- Na2Cu2ZrS4 (space group No. 12): HSE06 formation enthalpy -1.20 eV/atom
- ordered Sr0.8Ba0.2S (space group No. 139): PET-OMAD-S (machine-learned potential) formation enthalpy -2.17 eV/atom
- La4Al2O (space group I4/mmm): LDA (remark: doubtful: it includes the strain energy of another functional's geometry) formation enthalpy -0.98 eV/atom
- ScCuS2 (space group No. 156): LDA (remark: doubtful: it includes the strain energy of another functional's geometry) formation enthalpy -1.43 eV/atom
- Ga5N3P2 (space group No. 160): GGA-PBEsol formation enthalpy -0.27 eV/atom
- ordered AgTe0.5S0.5 (space group No. 36): AM05 formation enthalpy 0.06 eV/atom
- TaVN2 (space group No. 174): GGA-PBEsol formation enthalpy -1.26 eV/atom
- Ag2HgSiSeTe3 (space group No. 8): SG4 formation enthalpy -0.08 eV/atom